DFT results

HSE06 gives substitutional La on the Mo site in freestanding 2H-MoTe2 monolayer (remark: such values missed their lab check) a transition level ε(+1/0) measured from the VBM of -0.15 eV, a transition level ε(+1/0) measured down from the CBM of 1.72 eV, an ε(+1/0) vs. vacuum of -5.37 eV, a transition level ε(0/-1) measured from the VBM of 0.73 eV, a transition level ε(0/-1) measured down from the CBM of 0.84 eV and an ε(0/-1) vs. vacuum of -4.49 eV.